interstitial H near the interface of orthorhombic Hf0.5Zr0.5O2(100) on amorphous SiO2, 6.2 Å into the orthorhombic Hf0.5Zr0.5O2 from interface 2, bonded to 1 O at charge +1, bonded to 1 Hf + 1 Zr at charge -1 by HISS (remark: one site in one model; shallow levels aren't counted; its depth differs with its charge) → stable charge state with the Fermi level at the VBM of orthorhombic Hf0.5Zr0.5O2 1 e, most stable charge state for EF at the conduction band minimum of orthorhombic Hf0.5Zr0.5O2 -1 e